Computed values

Compound & Case & Theory & Remark & Result \\
\hline
free-standing Hf0.5Zr0.5O2 slab (parent phase: polar orthorhombic Pca21, orientation: (101), cation layers: 3) & polar axis c, Hf and Zr in alternate planes, bare, faces named by its polarization as cut & r2SCAN on r2SCAN+rVV10 geometries & not checked against measurements; the film left that phase as it relaxed, and what it became depends on the search & surface excess energy per unit area relative to the parent crystal, averaged over both sides 1.651 J/m2; relative energy ΔE referenced to monoclinic P21/c bulk 1318.4 meV per cation; vacuum level of the positively polarized surface relative to the negatively polarized surface 0.07 eV \\
free-standing HfO2 slab (parent phase: polar orthorhombic Pca21, orientation: (001), cation layers: 8) & polar axis c, bare, faces named by its polarization as cut & PBEsol on r2SCAN+rVV10 geometries & not checked against measurements; the film left that phase as it relaxed, and what it became depends on the search & surface excess energy per unit area relative to the parent crystal, averaged over both sides 1.434 J/m2; relative energy ΔE referenced to monoclinic P21/c bulk 353.1 meV per cation; vacuum level of the positively polarized surface relative to the negatively polarized surface 0.00 eV \\
a free-standing (100) film of 6 cation layers cut from non-polar orthorhombic (Pbcn) ZrO2 & indexed on a 5.0 × 5.6 × 5.2 Å cell, at -1.5% biaxial strain, bare & r2SCAN+rVV10 & not checked against measurements; the Pbcn crystal isn't quite a minimum; the film left that phase as it relaxed, and what it became depends on the search & (E_slab − N·E_bulk)/(2A), with E_bulk at the same strain as the slab 1.569 J/m2; energy relative to the unstrained bulk monoclinic (P21/c) phase 602.3 meV per cation; absolute vacuum-level difference between the two surfaces 0.01 eV \\